First-principles data

Task: estimate the BEEF-vdW result for a (101) slab of Ba3Ni2O6 (I4/mmm) (11.4 Å film).
Answer: magnetic moment per atom 0.3 Bohr magnetons per atom

Task: estimate the r2SCAN result for a (110) slab of MnAgAl2 (P4/mmm) (7.9 Å film).
Answer: magnetic moment per atom 0.8 Bohr magnetons per atom

Q: What does r2SCAN give for the (001) surface of MnAlSi (P4/nmm) (17.1 Å film)?
A: The magnetic moment per atom is 0.8 Bohr magnetons per atom.

Task: estimate the PBEsol result for a (100) slab of Fe2NiAs (I-4) (9.1 Å film).
Answer: magnetic moment per atom 1.2 Bohr magnetons per atom

Task: estimate the r2SCAN+rVV10 result for a 2D slab of MnNiSTe (R3m) (3 layers) (remark: doubtful).
Answer: magnetic moment per atom 0.9 Bohr magnetons per atom

Task: estimate the BLYP result for a (001) slab of MnTe2 (Pa-3) (6.3 Å film).
Answer: magnetic moment per atom 1.0 Bohr magnetons per atom

Q: What does LDA give for Nb2FeGa3 (P6_3/mmc)?
A: The magnetic moment per atom is 0.1 Bohr magnetons per atom.

Q: What does HISS give for a (11-20) slab of Y2Ni2Se (R-3m) (7.8 Å film)?
A: The magnetic moment per atom is 0.2 Bohr magnetons per atom.

Q: What does HISS give for a (110) slab of Fe3CoPt4 (P4/mmm) (9.5 Å film) (remark: doubtful: the cells may be in different spin or electronic states, so their differences needn't come from the stated change)?
A: The magnetic moment per atom is 1.8 Bohr magnetons per atom.

Task: estimate the vdW-DF-cx result for HfTiVSe6 (Cm).
Answer: magnetic moment per atom 0.1 Bohr magnetons per atom

Q: What does PBEsol give for the (11-20) surface of BaScIrO6 (P312) (10.6 Å film)?
A: The magnetic moment per atom is 0.1 Bohr magnetons per atom.

Task: estimate the HSE06 result for BaIrPtO6 (P312).
Answer: magnetic moment per atom 0.3 Bohr magnetons per atom

Task: estimate the HSE06 result for a thin (110)-oriented layer of Cs2Rh2NiS4 (about 8 Å thick (on the ordered crystal's own axes), with O for the outermost S).
Answer: magnetic moment per atom 0.1 Bohr magnetons per atom

Q: What does HSE06 give for a (11-20) slab of BaRuPtO6 (P312) (10.5 Å film)?
A: The magnetic moment per atom is 0.1 Bohr magnetons per atom.

Q: What does r2SCAN+SOC give for a (101) slab of CeCoSb2 (P4/nmm) (7.8 Å film)?
A: The magnetic moment per atom is 0.3 Bohr magnetons per atom.

Q: What does HSE06 give for a (100) slab of Co3Ni8 (C2/m) (7.5 Å film)?
A: The magnetic moment per atom is 1.2 Bohr magnetons per atom.

Task: estimate the PBEsol+SOC result for the (101) surface of Rb2VF2Br4 (I4/mmm) (11.6 Å film).
Answer: magnetic moment per atom 0.1 Bohr magnetons per atom

Task: estimate the LDA result for a 2D slab of MnRuSe2 (P-4m2) (4 layers).
Answer: magnetic moment per atom 0.5 Bohr magnetons per atom

Task: estimate the HSE06 result for a (10-10) slab of Mn3Rh2Pt (P-3m1) (7.4 Å film).
Answer: magnetic moment per atom 2.5 Bohr magnetons per atom

Q: What does HSE06 give for a thin (100)-oriented layer of FeGe2 (about 9 Å thick, with Sn for the outermost Ge)?
A: The magnetic moment per atom is 0.8 Bohr magnetons per atom.

Q: What does r2SCAN give for a (10-10) slab of La3CrAl3Ge2 (P-62m) (18.6 Å film)?
A: The magnetic moment per atom is 0.4 Bohr magnetons per atom.

Q: What does HSE06 give for a (001) slab of Hf2Co4Ga3 (C2/m) (7.8 Å film)?
A: The magnetic moment per atom is 0.6 Bohr magnetons per atom.

Q: What does vdW-DF2 give for a thin (110)-oriented layer of CoPt2Cu (about 8 Å thick)?
A: The magnetic moment per atom is 0.6 Bohr magnetons per atom.

Task: estimate the r2SCAN result for the (101) surface of FeIn2S4 (I-42m) (14.8 Å film).
Answer: magnetic moment per atom 0.6 Bohr magnetons per atom

Task: estimate the HSE06 result for a (100) slab of Ta5Co (C2/m) (9.6 Å film).
Answer: magnetic moment per atom 0.4 Bohr magnetons per atom

Task: estimate the r2SCAN result for Ta2Nb3Fe (Cm).
Answer: magnetic moment per atom 0.1 Bohr magnetons per atom

Q: What does LDA+U give for a thin (10-10)-oriented layer of BaSr (about 11 Å thick, with Eu for the outermost Ba)?
A: The magnetic moment per atom is 1.2 Bohr magnetons per atom.

Q: What does rVV10 give for PbMn2Br6 (C2/m)?
A: The magnetic moment per atom is 1.1 Bohr magnetons per atom.

Q: What does r2SCAN give for a (110) slab of MgNiN (P4/mmm) (8.8 Å film)?
A: The magnetic moment per atom is 0.3 Bohr magnetons per atom.

Task: estimate the HSE12 result for the (110) surface of RuCo2Al3 (P4/mmm) (4.1 Å film) (remark: doubtful).
Answer: magnetic moment per atom 0.6 Bohr magnetons per atom

Q: What does r2SCAN give for a (10-11) slab of Nb7Mn6 (R-3m) (8.4 Å film)?
A: The magnetic moment per atom is 1.1 Bohr magnetons per atom.

Task: estimate the PBEsol result for the (010) surface of Fe5Si (Cmmm) (17.7 Å film).
Answer: magnetic moment per atom 1.5 Bohr magnetons per atom